Calculated properties

Calculations on an Au dopant on a Zr site in baddeleyite (ZrO2) (spin-polarized, total moment 1 μB at charge state -2 and 0 μB at charge state -3, not the lowest-energy structure but a metastable one at charge state -3) with r2SCAN yield an offset ΔQ of the potential energy curve minima for charge states -2 and -3 of 4.94 amu^½ Å and a maximum atomic displacement between charge states -2 and -3 of 0.39 angstrom.
With HSE06, we obtain for nitrogen vacancy near the Al2O3/Al0.25Ga0.75N(0001) interface (3.5 Å into the Al0.25Ga0.75N from interface 2 (N-face (000-1) Al0.25Ga0.75N against Al2O3), site bonded to 4 Ga) (remark: one site in one model; not converged with the cell's size; this method missed its lab check; includes rebonding) a total mass-weighted displacement, +3/+1 of 8.6 amu^½ Å.
With HSE06, we obtain for Rh at an interstitial site in zinc-blende GaAs (net magnetization 1 μB (q = 0), 0 μB (q = -1)) an offset ΔQ of the potential energy curve minima for charge states 0 and -1 of 8.24 amu^½ Å and a maximum atomic displacement between charge states 0 and -1 of 0.73 angstrom.
Calculations on a complex of a Ga vacancy and a Zn dopant on a Ga site in α-GaN (spin-polarized, total moment 2 μB at charge state 0 and 3 μB at charge state -1, not the lowest-energy structure but a metastable one at charge state 0) with HSE06 (remark: the same atoms are lower as another defect; may be a broken-symmetry spin state; the spin is unsure) yield an offset ΔQ of the potential energy curve minima for charge states 0 and -1 of 1.77 amu^½ Å and a maximum atomic displacement between charge states 0 and -1 of 0.17 angstrom.
Calculations on a complex of a Zr dopant on a Si site and a Ga dopant on a Si site in quartz (SiO2) in P3_221 (net magnetization 1 μB (q = 0), 0 μB (q = -1)) with HISS (remark: the pair isn't bound at some charges) yield an offset ΔQ of the potential energy curve minima for charge states 0 and -1 of 4.29 amu^½ Å and a maximum atomic displacement between charge states 0 and -1 of 0.39 angstrom.
With HSE06, we obtain for SiO2/Si(110) interface with a nearby oxygen vacancy (4.3 Å deep in the a-SiO2 layer measured from interface 1, bonded to 2 Si) (remark: one site in one model; one charge is only metastable; this method missed its lab check; includes rebonding) a total mass-weighted displacement, +2/0 of 13.1 amu^½ Å.
With r2SCAN, we obtain for a complex of H at an interstitial site and a Sc dopant on an Al site in wurtzite AlN (net magnetization 1 μB (q = 0), 0 μB (q = -1)) (remark: one charge is never the lowest (negative U)) an offset ΔQ of the potential energy curve minima for charge states 0 and -1 of 1.38 amu^½ Å and a maximum atomic displacement between charge states 0 and -1 of 0.22 angstrom.
Calculations on a complex of H at an interstitial site and a vanadium dopant on a Si site in 4H-SiC (Si(h) site, total magnetization 2 μ_B (q = 0) and 1 μ_B (q = -1), metastable structure at q = 0) with HISS yield an offset ΔQ of the potential energy curve minima for charge states 0 and -1 of 3.04 amu^½ Å and a maximum atomic displacement between charge states 0 and -1 of 1.54 angstrom.
Calculations on a vacant oxygen site near the boundary between amorphous SiO2 and the (-201) face of β-phase Ga2O3 (3.1 Å deep in the a-SiO2 layer measured from interface 2, bonded to 2 Si) with HSE06 (remark: one site in one model; includes a wider rearrangement of the stack; its rebonding leaves an atom further out short of a bond; not converged with the cell's size; this method missed its lab check; includes rebonding) yield a total mass-weighted displacement, +2/0 of 29.1 amu^½ Å.
Calculations on Ag on In's site in bixbyite In2O3 in Ia-3 (on the In site with 6 O neighbours at a mean 2.18 Å, net spin 1 μB at charge +1 and 0 μB at charge 0, in a metastable form at charge 0) with HISS yield an offset ΔQ of the potential energy curve minima for charge states +1 and 0 of 2.43 amu^½ Å and a maximum atomic displacement between charge states +1 and 0 of 0.29 angstrom.
With HISS, we obtain for a complex of an O self-interstitial and an Al dopant on a Ga site in ZnGaInO4 in P2/m (ordered cations, spin moment of 1 μB in the -1 charge state and 0 μB in the -2 charge state, with the -2 state in a metastable geometry) (remark: one charge is never the lowest (negative U); the pair isn't bound at some charges) an offset ΔQ of the potential energy curve minima for charge states -1 and -2 of 6.66 amu^½ Å and a maximum atomic displacement between charge states -1 and -2 of 0.81 angstrom.
With DD-r²SCAN, we obtain for a complex of Pt at a substitutional site and Bi at a substitutional site in Si-I (net magnetization 0 μB (q = +1), 1 μB (q = 0)) (remark: the spin is unsure) an offset ΔQ of the potential energy curve minima for charge states +1 and 0 of 7.65 amu^½ Å and a maximum atomic displacement between charge states +1 and 0 of 0.36 angstrom.
Calculations on Cl at a substitutional site in cubic diamond (C) (net magnetization 2 μB (q = +1), 3 μB (q = 0)) with HISS (remark: the spin is unsure) yield an offset ΔQ of the potential energy curve minima for charge states +1 and 0 of 1.33 amu^½ Å and a maximum atomic displacement between charge states +1 and 0 of 0.14 angstrom.
With HSE06, we obtain for an N vacancy near the interface of SiO2 on GaN(1-100) (4.4 Å into the GaN from interface 1, at a site bonded to 4 Ga) (remark: one site in one model; this method missed its lab check) a total mass-weighted displacement, +3/+1 of 7.9 amu^½ Å.
With DD-r²SCAN, we obtain for a Ti dopant on a Si site in Si2N2O in Cmc2_1 (net magnetization 0 μB (q = 0), 1 μB (q = -1)) an offset ΔQ of the potential energy curve minima for charge states 0 and -1 of 1.70 amu^½ Å and a maximum atomic displacement between charge states 0 and -1 of 0.22 angstrom.
Calculations on interstitial O near the interface of amorphous ZrO2 on amorphous Al2O3 (2.6 Å into the amorphous Al2O3 from interface 2, bonded to 2 Al + 1 O at charge +2, bonded to 3 Al at charge -2) with HSE06 (remark: one site in one model; this method missed its lab check; includes rebonding) yield a total mass-weighted displacement, +2/0 of 12.6 amu^½ Å.
Calculations on interstitial B in BN in F-43m (net spin 1 μB at charge +2 and 0 μB at charge +1) with r2SCAN (remark: one charge is never the lowest (negative U)) yield an offset ΔQ of the potential energy curve minima for charge states +2 and +1 of 3.97 amu^½ Å and a maximum atomic displacement between charge states +2 and +1 of 0.89 angstrom.
With DD-r²SCAN, we obtain for a Co dopant on a Zn site in wurtzite ZnO in P6_3mc (net magnetization 4 μB (q = +1), 3 μB (q = 0)) an offset ΔQ of the potential energy curve minima for charge states +1 and 0 of 1.35 amu^½ Å and a maximum atomic displacement between charge states +1 and 0 of 0.12 angstrom.
With HSE06, we obtain for a Cu dopant on an Y site in cubic Y2O3 (Y site with 6 O ligands, mean bond length 2.28 Å, net spin moment 1 μB when the charge is +1 and 2 μB when it is 0, metastable geometry at charge +1) (remark: may be a broken-symmetry spin state) an offset ΔQ of the potential energy curve minima for charge states +1 and 0 of 2.57 amu^½ Å and a maximum atomic displacement between charge states +1 and 0 of 0.22 angstrom.
Calculations on Pt on Ga's site in zinc-blende GaP in F-43m (net spin 2 μB at charge +1 and 3 μB at charge 0) with HISS (remark: the spin is unsure) yield an offset ΔQ of the potential energy curve minima for charge states +1 and 0 of 1.68 amu^½ Å and a maximum atomic displacement between charge states +1 and 0 of 0.09 angstrom.
With DD-r²SCAN, we obtain for Ti on Ga's site in CuAu-I ordered InGaAs2 in P-4m2 (net spin 0 μB at charge +1 and 1 μB at charge 0) an offset ΔQ of the potential energy curve minima for charge states +1 and 0 of 1.57 amu^½ Å and a maximum atomic displacement between charge states +1 and 0 of 0.06 angstrom.
Calculations on In on Hf's site next to interstitial H in monoclinic HfO2 in P21/c (net spin 1 μB at charge -1 and 0 μB at charge -2, in a metastable form at charge -2) with DD-r²SCAN (remark: one charge is never the lowest (negative U); the pair isn't bound at some charges) yield an offset ΔQ of the potential energy curve minima for charge states -1 and -2 of 2.32 amu^½ Å and a maximum atomic displacement between charge states -1 and -2 of 0.12 angstrom.
Calculations on Al on Zr's site in HfZrO4 in Pc (net spin 2 μB at charge +1 and 1 μB at charge 0) with HISS (remark: the same atoms are lower as another defect) yield an offset ΔQ of the potential energy curve minima for charge states +1 and 0 of 3.35 amu^½ Å and a maximum atomic displacement between charge states +1 and 0 of 0.18 angstrom.
With r2SCAN, we obtain for a Cu dopant on a La site in hexagonal La2O3 (net magnetization 1 μB (q = -1), 0 μB (q = -2)) (remark: it has rearranged away from the named sites) an offset ΔQ of the potential energy curve minima for charge states -1 and -2 of 7.38 amu^½ Å and a maximum atomic displacement between charge states -1 and -2 of 1.12 angstrom.